LDA predicts that HfTi3In2Al2 (I4mm) has a N(E) within ~0.4 eV of EF of 0.800 states/eV per atom.
r2SCAN+SOC gives oP10-iron tetraboride a N(E) within ~0.4 eV of EF of 0.334 states/eV per atom.
AM05 gives Ta2MnRu3 (P4/mmm) a N(E) within ~0.4 eV of EF of 0.643 states/eV per atom, a spin polarization near the Fermi level of 14.69 % and a maximum local spin moment of 3.549 μ_B.
r2SCAN gives a substitutional carbon impurity at the nitrogen site (C_N) (site 1 of 3) in Zr6N5 (C2/m) (1 of 15 replaced) a N(E) within ~0.4 eV of EF of 0.336 states/eV per atom.
HSE06 gives AuCu5Ga2 (I4/mmm) a N(E) within ~0.4 eV of EF of 0.239 states/eV per atom.
PBEsol gives neutral antisite palladium on the yttrium sublattice (Pd_Y) in YPdSn (P31m) (27 atoms per supercell) a N(E) within ~0.4 eV of EF of 0.495 states/eV per atom.
PBEsol gives neutral nitrogen in an interstitial position (N_i) in Ca5Sn2Sb (I4/mcm) (32 atoms per supercell) a N(E) within ~0.4 eV of EF of 0.366 states/eV per atom.
SCAN+rVV10 gives a neutral silicon vacancy (V_Si) in YRuSi (P4/nmm) (24 atoms per supercell) a N(E) within ~0.4 eV of EF of 0.690 states/eV per atom.
optPBE-vdW predicts that a neutral Ni-on-Cr antisite in Cr4NiGaS8 (F-43m) (28-atom cell) has a N(E) within ~0.4 eV of EF of 0.481 states/eV per atom, a spin polarization near the Fermi level of 43.35 %, a total magnetic moment per cell of 19.28 μ_B and a maximum local spin moment of 2.728 μ_B.
PBEsol gives a substitutional cadmium impurity at the tantalum site (Cd_Ta) (3-fold site) in Ta3AlC2 MAX phase (1 of 24 replaced) a N(E) within ~0.4 eV of EF of 0.248 states/eV per atom.
r2SCAN predicts that a neutral aluminum vacancy (V_Al) in AuCu3-type PuAl3 (32 atoms per supercell) (remark: not the ground state) has a N(E) within ~0.4 eV of EF of 0.882 states/eV per atom, a spin polarization near the Fermi level of 52.21 %, a total magnetic moment per cell of 42.86 μ_B and a maximum local spin moment of 5.084 μ_B.
AM05 predicts that Ta3NbC2N2 (P3m1) has a N(E) within ~0.4 eV of EF of 0.582 states/eV per atom.
optPBE-vdW gives neutral antisite rhodium on the titanium sublattice (Rh_Ti) in Ti2Rh9Zn (P4/mmm) (48 atoms per supercell) a N(E) within ~0.4 eV of EF of 0.951 states/eV per atom.
HSE06 predicts that a neutral yttrium vacancy (V_Y) in Y3IrAl3SnGe (P3) (27 atoms per supercell) has a N(E) within ~0.4 eV of EF of 0.170 states/eV per atom.
r2SCAN gives Zr10NiSnSb4 (C2) a N(E) within ~0.4 eV of EF of 0.799 states/eV per atom.
r2SCAN predicts that a neutral native bismuth interstitial (Bi_i) in Ca2BiSb (R3m) (32 atoms per supercell) has a N(E) within ~0.4 eV of EF of 0.259 states/eV per atom.
PBEsol gives a substitutional bromine impurity at the nitrogen site (Br_N) in δ1-molybdenum mononitride (12.5% Br substitution) a N(E) within ~0.4 eV of EF of 0.440 states/eV per atom.
r2SCAN+D3(BJ)+SOC gives La3PdPtGe2 (C2/c) a N(E) within ~0.4 eV of EF of 0.728 states/eV per atom.
PBEsol gives Cu2ZnAlGa (Fmm2) a N(E) within ~0.4 eV of EF of 0.263 states/eV per atom and an energy relative to the composition-weighted average of Cu2ZnAl2 and Cu2ZnGa2 in their Pmmn forms of 1.626 meV/atom.
LDA predicts that neutral antisite arsenic on the selenium sublattice (As_Se) in Y8As4PSe3 (R-3m) (32 atoms per supercell) has a N(E) within ~0.4 eV of EF of 0.263 states/eV per atom.
r2SCAN+D3(BJ)-ATM+SOC predicts that Y2Sb (I4/mmm) has a N(E) within ~0.4 eV of EF of 1.003 states/eV per atom.
MS0 predicts that a substitutional bismuth impurity at the antimony site (Bi_Sb) (4-fold site) in Sr2PdCu4Sb3 (C222) (1 of 9 replaced) has a N(E) within ~0.4 eV of EF of 0.291 states/eV per atom.
r2SCAN+SOC gives a substitutional sulfur impurity at the nitrogen site (S_N) (site 2 of 6) in Hf4Ti3CN6 (R3m) (16.7% S substitution) a N(E) within ~0.4 eV of EF of 0.370 states/eV per atom.
PBEsol predicts that a neutral titanium vacancy (V_Ti) (site 2 of 3) in Ti5Ga2N3 (R-3m) (40 atoms per supercell) has a N(E) within ~0.4 eV of EF of 0.445 states/eV per atom.